Pd₂Al (C2/m) by DFT-r2SCAN -> calculated energy band gap 0.0 eV
tetragonal perovskite SrZrO₃, 12 GPa by DFT-PBEsol -> m_e* 0.72 m_0
Hf3SnS5Se3 (P3m1) by r²SCAN+rVV10 -> calculated minimum direct energy gap 1.295 eV
SnPt₄S₃Se₇ (P3m1) by r²SCAN+D3(BJ) -> lattice parameter a 3.691 Å, cell length c 26.94 Å, calculated density 8.088 g cm⁻³, mean nearest-neighbour (NN) spacing 2.508 Å